Computed values

OH-terminated α-cristobalite SiO2(101) with 4.9 single Si-OH groups per nm², band of the antisymmetric C-H stretch of CH3 bonded to N (the lower in wavenumber of 2 such; 6 modes per cell) at the reacting site after the step O-Mo(NMe2)3* → O-MoH(NMe2)2* + MeN=CH2 (earlier: Mo(NMe2)4 binds at O-H and loses NMe2 as HNMe2), 1.6 nm² cell by PBEsol (remark: such values missed their lab check in r2SCAN+rVV10; the product may have lower forms) -> intensity-weighted mean harmonic frequency 2978 cm^-1
clean Si(001)-2×1, band of the antisymmetric stretch of H bonded to Ge and Si (one mode per cell) at the reacting site after the step Ge2H6(g) → Ge2H5* + H* (at neighbouring atoms of two dimers in one row (bare Si and bare Ge)), 2.4 nm² cell by rev-vdW-DF2 (remark: the product may have lower forms) -> harmonic vibrational frequency 1492 cm^-1
o-HfO2 [#29], N–La complex (NO–LaHf), charge +1, at a 3-fold site of O, C1 symmetry, local vibrational mode: the only one, mainly a stretch of O-N by r2SCAN (remark: its lab check passed, but had no case like this) -> harmonic frequency 1010 cm^-1, harmonic frequency ω with nitrogen-15 substituted for the defect's nitrogen-14 atom 992 cm^-1, ω_harm (¹⁶O→¹⁸O, one O at 1.39 Å from defect N) 985 cm^-1
Ru(0001) with no preadsorbed species, band of the bend of SiH bonded to three Ru (2 modes per cell) at the reacting site before the step SiH2* → SiH* + H* (earlier: SiH4 dissociates at its bond to H, then the fragment gives H to the face), 1.0 nm² cell by rev-vdW-DF2 (remark: such values missed their lab check in r2SCAN+rVV10; one H had left the Si atom beforehand, which the equation doesn't show) -> intensity-weighted mean harmonic frequency 478 cm^-1
β-Si3N4(0001) with 6.0 OH and 6.0 NH per nm², band of the O-H stretch of hydrogen-bonded OH bonded to Si (2 modes per cell) at the reacting site before the step O-H* + SiMe3(NMe2) → O-SiMe3* + HNMe2, 1.5 nm² cell by r2SCAN+rVV10 (remark: such values missed their lab check in r2SCAN+rVV10) -> intensity-weighted mean harmonic frequency 3613 cm^-1, harmonic wavenumber after deuteration (H → D) 2629 cm^-1